| crystal | symmetry | case | theory | remark | mean in-plane stress, positive in tension [GPa] |
|---|---|---|---|---|---|
| Hf2PbCaO6 | Imm2, no. 44 | +3% biaxial strain parallel to (100) | DFT (PBEsol) | - | 8.730 |
| CoNiTe2O2 | P4mm | -1.2% biaxial strain in the (001) plane | DFT (r2SCAN) | doubtful | -6.649 |
| Sb2S2Se | R-3m, no. 166 | -1.5% biaxial strain parallel to (0001) | r²SCAN+D3(BJ) | - | -1.681 |
| Sn4PtIr | P4/mmm, no. 123 | +1.6% biaxial strain parallel to (001) | r²SCAN+SOC | - | 2.461 |
| AgRh2Y3 | P4/mmm, no. 123 | +0.75% biaxial strain parallel to (001) | DFT (PBEsol) | - | 0.886 |
| SnSi4Ge2C | Cm | -3% biaxial strain in the (001) plane | DFT (PBEsol) | - | -4.954 |
| Sn4SSeTe2 | R3m | +3.6% biaxial strain in the (11-20) plane, other dimensions held | DFT (r2SCAN) | - | 2.074 |
| Pb2Sn3Si3 | P3m1, no. 156 | +1% biaxial strain parallel to (10-10) | optPBE-vdW | doubtful: the k-mesh, or the interpolation on it, may be too coarse | 0.717 |
| In4N2PSb | P3m1, no. 156 | -3% biaxial strain parallel to (0001) | DFT (LDA) | - | -3.352 |
| Mo8NbTa | Cmmm, no. 65 | +2% biaxial strain parallel to (001) | r²SCAN+SOC | - | 7.091 |
| Ag3As11 | Cm, no. 8 | -1% biaxial strain parallel to (001) | hybrid DFT (HSE06) | doubtful: a label or description may not fit the structure that was computed | -0.692 |
| Ni3Rh2 | Immm, no. 71 | -1.5% biaxial strain parallel to (100) | DFT (r2SCAN) | doubtful: two programs disagree under PBEsol | -6.746 |
| AlGaIn2Se4 | C2, no. 5 | +4.5% biaxial strain parallel to (001) | DFT (r2SCAN) | doubtful: two programs disagree under PBEsol | -0.234 |
| Rb4SSe | P4/mmm, no. 123 | +0.5% biaxial strain parallel to (001) | GAM | - | 0.149 |
| Mo2SnS5Se | Cm, no. 8 | -2% biaxial strain parallel to (001) | r²SCAN+rVV10 | - | -2.206 |
| Mo2SSeTe2 | R3m, no. 160 | -2.4% biaxial strain parallel to (0001) | rVV10 | - | -4.485 |